Computed values

MgCoCrO4 [Imma]; DFT-r2SCAN; calculated band-gap energy 1.4 eV
germanium-III; G0W0 with spin-orbit coupling; calculated band-gap energy 0.9 eV
chalcopyrite BeSiAs2 [I-42d]; DD-RSH-CAM with spin-orbit coupling; calculated band-gap energy 1.6 eV
GaAlSb2 [P-4m2]; DFT-r2SCAN; net magnetic moment μ 0.0 μB/atom
Ti17Ta3PtAu11C16 [P3m1]; DFT-r2SCAN; E_form -0.8 eV/atom
CeCuZn7Co15S32 [Cm], spin-restricted; DFT-r2SCAN; calculated band-gap energy 0.7 eV
Li4ZnGe2Te3S4 [C2]; derived from HSE06, and from the study of doping limits (r2SCAN+rVV10, against HSE06's band edges); energy difference between the n-type and p-type doping limits 0.66 eV
strontium hafnate [Pnma]; DFT-r2SCAN; compression modulus 167 GPa
PtGeSe [P213]; DFT-r2SCAN; r2SCAN-calculated ε_inf 20.11
Sr2ZrTiO6 [P21/c], As substitutional on Ti; the study of a defect in HSE06 (with r2SCAN's lattice and size correction); As donor level below the conduction band minimum (HSE06) 0.41 eV; defect acceptor charge transition level (CTL) relative to E_V from the HSE06 hybrid functional 3.85 eV; HSE06-calculated depth ΔE of the deepest defect level from the closer of E_c and E_v 0.41 eV
LuTi2N2 [Immm], (105) slab; DFT-r2SCAN; WF 3.0 eV
NaBiTeS [P4/nmm], neutral Te vacancy defect, Te-rich regime; r2SCAN+rVV10; ΔE_f 1.7 eV
TlAg3F6 [P21/c]; r2SCAN+rVV10; compression modulus 55 GPa
LiEuN [P42/mmc]; DFT-r2SCAN; E_form -0.8 eV/atom
vanadium dioxide(B); DFT-r2SCAN; modulus of rigidity (G) 65 GPa; E 174 GPa
(NH4)2W3(S2)6S [P31m]; HSE06+D3; calculated E_g (direct) 2.67 eV; bandgap calculated with spin–orbit coupling (SOC) 2.57 eV; ρ 3.40 g/cc; decomposition energy (negative if stable) 135 meV per atom
Hg4Ti6Ta4O25 [P-1]; r2SCANh; net magnetic moment μ 0.0 μB/atom
Hf4TaGe3 [I4/mcm]; DFT-r2SCAN; net magnetic moment μ 0.0 μB/atom
CuCoO2 [C2/m], (100) slab; r2SCAN+U; specific surface energy 0.7 J m-2
Ca2TiSiO6 [P21/c]; DFT-HSE06; calculated E_g (direct) 4.44 eV
Hf2Zr2TiC3N2 [C2/m], dilute Cu solute; DFT-r2SCAN; solution energy of Cu 2.51 eV; enthalpy of solution of Cu at saturation 2.51 eV; volume change per Cu solute atom -1.3 Å3
Zn3Ti2O7 [Cmc21], (100) surface; DFT-r2SCAN; specific surface energy 1.0 J m-2
KTa14Si14N35 [P-6]; r2SCAN+rVV10; ρ 7.40 g/cc; decomposition energy (negative if stable) 55 meV per atom; cohesive energy 6.82 eV/atom; electronic density of states at the Fermi level N(E_F) 0.19 per eV per atom
DyTm3O6 [Ia-3]; DFT-r2SCAN; modulus of rigidity (G) 73 GPa; E 191 GPa
calcium tellurate [P2/c]; DFT-r2SCAN; net magnetic moment μ 0.0 μB/atom
Be4Zn2As2Te3 [I-4m2]; DFT-r2SCAN; net magnetic moment μ 0.0 μB/atom
Ti2V2Mn3Co [R-3m]; DFT-r2SCAN; compression modulus 91 GPa
Al2VO4 [Imma]; DFT-r2SCAN; average volume per atom 10 Å^3/atom
LiBi3O3SICl [P21/m], (100) slab; r2SCAN+rVV10; specific surface energy 0.6 J m-2
Rh6InAl4Sn [Immm], (001) slab; RPBE; CO adsorption energy using the revised PBE functional of Hammer, Hansen and Nørskov -0.18 eV
Cu4Se5S [Pmmn], (201) slab; DFT-r2SCAN; specific surface energy 0.3 J m-2
CoV2O4 [I41/amd]; r2SCAN+U; average volume per atom 11 Å^3/atom